DFT results

At the r²SCAN level, Ge₂As₂O₇ (No. 2) shows a mean Bader basin volume (Ge) of 7.8 Å³, a mean Bader basin volume (As) of 17.7 Å³ and a mean Bader basin volume (O) of 16.4 Å³.

According to r²SCAN+rVV10, K3Sc2PaTe6 (C2/m) has a states at Fermi level with spin-orbit coupling of 0.63 per eV per atom.

According to r²SCAN+U, CoGa₂TeO₆ (No. 15) has an electron density of states mass of 3.2 m_e, an effective density of conduction states at 300 K of 1.5e+20 per cm³, a distance to the next conduction band of its spin of 0.03 eV, a hole mass of 7.2 m_e, a hole density of states mass of 8.0 m_e and an effective density of valence states at 300 K of 5.7e+20 per cm³.

According to r²SCAN+rVV10, C₂₈H₂₈Cl₂Sn₂ (No. 2) has a distance to the next valence band of 0.01 eV.